Q: What does DFT-PBEsol give for ZnSnBaSb2 (No. 9)?
A: The density of states N(E) averaged over approximately E_F ± 0.4 eV is 0.203 states/eV per atom.

Q: What does mBEEF give for Cu3MgCa2As4 (No. 115)?
A: The density of states N(E) averaged over approximately E_F ± 0.4 eV is 0.125 states/eV per atom.

Task: estimate the DFT-HSE06 result for neutral antisite Y on the Pt sublattice (5-fold site) in Al4Pt3TiY2 (No. 115) (30-atom cell).
Answer: density of states N(E) averaged over approximately E_F ± 0.4 eV 0.458 states/eV per atom

Q: What does DFT (LDA) give for Zr6C2O (Pnnm)?
A: The density of states N(E) averaged over approximately E_F ± 0.4 eV is 0.777 states/eV per atom.

Q: What does r2SCAN+rVV10 give for Ge substituting for Ga in Ta4ZnGaC2 (P-6m2) (1 in 4)?
A: The density of states N(E) averaged over approximately E_F ± 0.4 eV is 0.362 states/eV per atom.

Q: What does TASK give for Ag3PdSr2Sb4 (No. 115)?
A: The density of states N(E) averaged over approximately E_F ± 0.4 eV is 0.344 states/eV per atom.

Q: What does r2SCAN+D3(BJ) give for a Mg-on-Pt substitution in sudovikovite (PtSe2) (5.56% Mg) (remark: doubtful: the average over energy may be far from the value at the Fermi level itself, and can even change the other way)?
A: The density of states N(E) averaged over approximately E_F ± 0.4 eV is 0.176 states/eV per atom.

Q: What does DFT-HSE06 give for a Ta-on-Mo substitution in MoTi3Si4 (No. 47) (1 in 4)?
A: The density of states N(E) averaged over approximately E_F ± 0.4 eV is 0.406 states/eV per atom.

Task: estimate the HSE12s result for Mo2WNbSe8 (No. 8).
Answer: density of states N(E) averaged over approximately E_F ± 0.4 eV 0.247 states/eV per atom

Task: estimate the HISS result for a Ta-on-Pd substitution in L12 Cu3Pd (1 in 8).
Answer: density of states N(E) averaged over approximately E_F ± 0.4 eV 0.230 states/eV per atom

Q: What does r2SCAN+SOC give for Cu2SrO3 (No. 65)?
A: The density of states N(E) averaged over approximately E_F ± 0.4 eV is 0.305 states/eV per atom.

Task: estimate the DFT-r2SCAN result for Au2Pd7 (No. 162).
Answer: density of states N(E) averaged over approximately E_F ± 0.4 eV 1.368 states/eV per atom

Q: What does optB86b-vdW give for a Hf-on-Sc substitution (3-fold site) in Sc3P2Bi (No. 194) (1 in 18)?
A: The density of states N(E) averaged over approximately E_F ± 0.4 eV is 0.406 states/eV per atom.

Q: What does r2SCAN+SOC give for a neutral Cu-on-Sb antisite in Cu3SbTe4 (I-42m) (40-atom cell)?
A: The density of states N(E) averaged over approximately E_F ± 0.4 eV is 0.432 states/eV per atom.

Task: estimate the r2SCAN+SOC result for Pt2YGe (No. 62).
Answer: density of states N(E) averaged over approximately E_F ± 0.4 eV 0.334 states/eV per atom

Task: estimate the HISS result for Ru2TaTi3 (No. 123).
Answer: density of states N(E) averaged over approximately E_F ± 0.4 eV 0.448 states/eV per atom

Q: What does DFT-PBEsol give for a neutral vacant Zr site (site 1 of 2) in Zr4AsN2S (No. 187) (32-atom cell)?
A: The density of states N(E) averaged over approximately E_F ± 0.4 eV is 0.278 states/eV per atom.

Task: estimate the DFT-PBEsol result for a Pt-on-Ni substitution (next to 4 Cu and 8 Ni) in CuNi4Co3 (No. 99) (6.25% Pt).
Answer: density of states N(E) averaged over approximately E_F ± 0.4 eV 1.193 states/eV per atom, spin polarisation of the electronic states near the Fermi level -59.43 %, total spin magnetic moment of the cell 28.95 μ_B and maximum local spin moment 1.739 μ_B

Q: What does DFT-r2SCAN give for Pb substituting for As in lautite (CuAsS) (Pnma) (1 in 16)?
A: The density of states N(E) averaged over approximately E_F ± 0.4 eV is 0.153 states/eV per atom.

Q: What does DFT (LDA) give for PtV7 (No. 229)?
A: The density of states N(E) averaged over approximately E_F ± 0.4 eV is 1.172 states/eV per atom.

Q: What does r2SCAN+D3(BJ)-ATM+SOC give for an I-on-Te substitution (4-fold site) in Hf3PTe3 (No. 11) (1 in 12)?
A: The density of states N(E) averaged over approximately E_F ± 0.4 eV is 0.358 states/eV per atom.

Task: estimate the DFT-PBEsol result for ZrPdF6 (No. 148).
Answer: density of states N(E) averaged over approximately E_F ± 0.4 eV 0.611 states/eV per atom

Q: What does DFT-HSE06 give for Pt substituting for Ir (4-fold site) in Mg2TiIr5B2 (P4/mbm) (1 in 20)?
A: The density of states N(E) averaged over approximately E_F ± 0.4 eV is 0.153 states/eV per atom.

Task: estimate the DFT-r2SCAN result for Pd7Pt2 (No. 162).
Answer: density of states N(E) averaged over approximately E_F ± 0.4 eV 1.629 states/eV per atom